Calculated properties

We ran r2SCAN+rVV10 on a slab model of the orthorhombic Pca21 ZrO2 (110) surface (free-standing, 8 cation layers) (polar axis c, with 3 × (O added as a peroxide) on each face per 37 Å² cell) (remark: the same calculation in HSE06 missed its lab check; the k-mesh can miss a band edge) and found that its IE from the bulk valence band edge (two-face mean) is 8.09 eV.
When a slab model of the orthorhombic Pca21 Hf0.5Zr0.5O2 (011) surface (free-standing, 12 cation layers) (polar axis c, Hf and Zr in alternate planes, with 3 H2O taken up on each face and 1 × (H⁺ taken off on the positive face and H⁺ added on the negative face) per 37 Å² cell) is calculated with r2SCAN+rVV10 (remark: the same calculation in HSE06 missed its lab check; some molecules are loosely bound and turn easily; sensitive to the arrangement of H; the k-mesh can miss a band edge), the ionization energy (IE) from the bulk VBM at the face with positive polarization charge is 6.58 eV and the bulk-referenced ionization potential of the negatively polarized surface is 6.55 eV.
We ran one-shot HSE06 on r2SCAN+rVV10 orbitals and geometries on a free-standing (100) slab of nonpolar orthorhombic (Pbcn) HfO2 with 6 cation layers (indexed on a 4.9 × 5.7 × 5.2 Å cell, with 1 H2O taken up on each face per 30 Å² cell) (remark: not checked against measurements; sensitive to the arrangement of H; the k-mesh can miss a band edge) and found that its ionisation potential averaged over the two faces is 7.92 eV, its mean of the top- and bottom-surface EAs is 1.89 eV and its theoretical band gap Eg (counting any surface states) is 6.0 eV.
When a free-standing (0001) film of 6 cation layers cut from layered hexagonal (P63/mmc) GaN (indexed on a 3.3 × 3.3 × 4.7 Å cell, bare) is calculated with r2SCAN+rVV10 (remark: not checked against measurements; the k-mesh can miss a band edge), the ionisation potential averaged over the two faces is 5.33 eV, the mean of the top- and bottom-surface EAs is 3.25 eV and the theoretical band gap Eg (counting any surface states) is 2.1 eV.